Computed values

When 6H-perovskite Ba3MgSb2O9 is calculated with DFT-r2SCAN, the energy cost of the most favourable interchange of two atoms of different species is 2.38 eV.

We ran r²SCAN+rVV10 on NbV3Se8 (P-6m2) and found that its ρ_calc is 5.79 g/cm³, its E_hull (compound itself excluded from the hull) is 29 meV per atom, its cohesive energy is 4.48 eV atom⁻¹ and its electronic DOS g(EF) is 0.12 per eV per atom.

When the In1 N2 Ti3 (10-10) surface (P6_3/mmc) is calculated with DFT-r2SCAN, the E_vac − EF is 3.6 eV.

We ran DFT-r2SCAN on Rh2 Si1 (Pnma) and found that its ΔHf is -0.7 eV atom⁻¹.

We ran DFT-r2SCAN on TiTcGa (I4mm) and found that its ρ_calc is 8.05 g/cm³, its E_hull (compound itself excluded from the hull) is -70 meV per atom and its cohesive energy is 5.18 eV atom⁻¹.

We ran r²SCAN+rVV10 on Bi1 Se4 Sr1 Y1 (P2/m) and found that its magnetization M is 0.0 μB per atom.

We ran r²SCAN+rVV10 on Na2BeB2O5 (C2/c) and found that its ρ_calc is 2.60 g/cm³, its E_hull (compound itself excluded from the hull) is -10 meV per atom and its cohesive energy is 5.87 eV atom⁻¹.

When Ca1 O5 Sr4 (I4/m) is calculated with r²SCAN+U, scaled to measurement, the r²SCAN+U emission energy Eem of Mn²⁺ is 1.98 eV.

We ran r²SCAN+D4 on Pt1 Ta2 Te7 (C2/m) and found that its ΔHf is -0.4 eV atom⁻¹.

When Ga5 Pd2 Sc5 (Immm) is calculated with DFT-r2SCAN, the mean formation energy of a set of vacancies is 1.40 eV.

We ran r²SCAN+rVV10 on Co1 La1 Si3 (I4mm) and found that its ρ_calc is 5.64 g/cm³, its E_hull (compound itself excluded from the hull) is -6 meV per atom, its cohesive energy is 5.38 eV atom⁻¹ and its electronic DOS g(EF) is 0.37 per eV per atom.

We ran DFT-r2SCAN on the point defect V_O (q = 0) in Lu1 O3 Y1 (P6_3/mmc) (O-rich) and found that its E_f is 6.5 eV.

When As1 Cu1 Ga2 Se2 (I-4m2) is calculated with r²SCAN+rVV10, the shear modulus μ is 36 GPa and the tensile modulus is 93 GPa.

When Pd2Pt8Zn (C2/m) is calculated with DFT-r2SCAN, the calculated VBM–CBM gap is 0.0 eV.

When B1 Ni3 Si1 (C2/m) is calculated with DFT-r2SCAN, the K0 is 213 GPa.

We ran DFT-r2SCAN on Pt1 Ru2 (R-3m) and found that its shear modulus μ is 132 GPa and its tensile modulus is 346 GPa.